Computed values

compound; symmetry; case; method; remark; isotropic component of the phosphorus-31 hyperfine tensor [MHz]; ³¹P anisotropic hyperfine coupling constant b (A∥ = a + 2b) [MHz]
zinc-blende gallium phosphide; F-43m; arsenic-on-gallium substitution, charge -1, spin 1/2, about C3v symmetry, nucleus: P with 3 Ga at 2.32 Å, 3.17 Å from the atom with the most spin; PBEsol on HSE06 geometries; "a mean over unlike nuclei or directions; the isotropic part lacks core polarization; in a test radical the isotropic part was over 25% off the all-electron value"; 93.9; 6.56